First-principles data

r²SCAN+rVV10 gives the band of the Ga-O stretch of O bonded to Ga and W (one mode per cell) at the reacting site after the step O-H* + WF6 → O-WF5* + HF on InGaZnO4 (amorphous, surface OH: 6.9 nm⁻²) (cell area 1.2 nm²) (remark: one small patch, and a learned potential made the glass; the product may have lower forms) an average length of the stretching bonds of 1.900 angstrom and a Cartesian spring constant between the bonded atoms along the internuclear axis of 7.2 eV/Å². GGA-PBEsol predicts that the band of the Ru-C stretch of C bonded to O and Ru (one mode per cell) at the reacting site after the step O-Ru(C5H5)(CO)2* + H2O → O-Ru(OH)(CO)2* + CpH (earlier: RuCpEt(CO)2 binds at O-H and loses Et as C2H6) on α-cristobalite SiO2(101) with 4.9 single silanols per nm² (1.6 nm² cell) (remark: the product may have lower forms) has an average length of the stretching bonds of 1.785 angstrom. GGA-PBEsol gives the band of the symmetric N-H stretch of weakly hydrogen-bonded NH2 bonded to Si (5 modes per cell) at the reacting site after the step N-H* + MoF6 → N-MoF5* + HF on (0001) surface of β-Si3N4 bearing 6.0 NH2 and 6.0 NH per square nanometer (cell area 1.5 nm²) (remark: other bonds also changed, which the equation doesn't show; the product may have lower forms) an average length of the stretching bonds of 1.023 angstrom. r²SCAN+rVV10 gives the band of the symmetric Ga-C stretch of CH3 bonded to Ga (one mode per cell) at the reacting site after the step GaMe3 → GaMe2* + Me* on uncovered (0001) face of ruthenium (cell area 1.0 nm²) (remark: the product may have lower forms) an average length of the stretching bonds of 1.993 angstrom and a Cartesian spring constant between the bonded atoms along the internuclear axis of 9.0 eV/Å². rev-vdW-DF2 gives the band of the antisymmetric C-H stretch of CH3 bonded to Si (6 modes per cell) at the reacting site after the step O-H* + SiMe3(NMe2) → O-SiMe3* + HNMe2 on hydroxylated α-Al2O3(1-102) surface with 4.1 terminal and 4.1 bridging OH groups per nm² (cell area 1.2 nm²) (remark: the product may have lower forms) an average length of the stretching bonds of 1.104 angstrom. GGA-PBEsol gives the band of the symmetric C-H stretch of CH3 bonded to three Mo (one mode per cell) at the reacting site after the step OMe* → O* + CH3* (earlier: OMe is adsorbed alone) on bare Mo(110) (1.1 nm² cell) (remark: the product may have lower forms) an average length of the stretching bonds of 1.143 angstrom. r²SCAN+rVV10 gives the band of the Si-H stretch of SiH bonded to three Si (one mode per cell) beside the reacting site before the step SiH2Cl2(g) → SiHCl2* + H* (at two bonded surface atoms (bare Ge and bare Ge)) on H/Si(110) (H-capped everywhere but the reacting site) (cell area 1.3 nm²) an average length of the stretching bonds of 1.496 angstrom and a Cartesian spring constant between the bonded atoms along the internuclear axis of 15.7 eV/Å². r²SCAN+rVV10 gives the band of the Si-O stretch of O bonded to three Hf and Si (mixed with the bend of OH bonded to two Hf; 2 modes per cell) at the reacting site after the step O-H* + Si2Cl6 → O-Si(SiCl3)Cl2* + HCl (SiCl3 = trichlorosilyl) on hydroxylated monoclinic HfO2(-111), with 2.3 terminal OH and 2.3 bridging OH per nm² (1.3 nm² cell) (remark: the product may have lower forms) an average length of the stretching bonds of 1.761 angstrom, a Cartesian spring constant between the bonded atoms along the internuclear axis of 8.9 eV/Å² and a contribution of the assigned motion to the band of 28 %.